First-principles data

monoclinic ScHf5N6 (No. 12); r2SCAN; stiffness matrix element C44: 203 GPa; stiffness matrix element C55: 201 GPa; stiffness matrix element C66: 172 GPa; stiffness matrix element C15: -41.5 GPa; stiffness matrix element C25: 43.4 GPa; stiffness matrix element C35: -2.9 GPa
tetragonal Ti3Ru4Al (No. 139); r2SCAN; stiffness matrix element C11: 380 GPa; stiffness matrix element C12: 176 GPa; stiffness matrix element C13: 131 GPa; stiffness matrix element C33: 422 GPa; stiffness matrix element C44: 94.8 GPa; stiffness matrix element C66: 150 GPa
orthorhombic ScPdGa2 (No. 63); r2SCAN; stiffness matrix element C11: 199 GPa; stiffness matrix element C12: 74.8 GPa; stiffness matrix element C13: 105 GPa; stiffness matrix element C22: 202 GPa; stiffness matrix element C23: 76.5 GPa; stiffness matrix element C33: 157 GPa
tetragonal YRu2Sb2 (No. 139); r2SCAN; stiffness matrix element C11: 180 GPa; stiffness matrix element C12: 118 GPa; stiffness matrix element C13: 90.1 GPa; stiffness matrix element C33: 200 GPa; stiffness matrix element C44: 36.8 GPa; stiffness matrix element C66: 72.8 GPa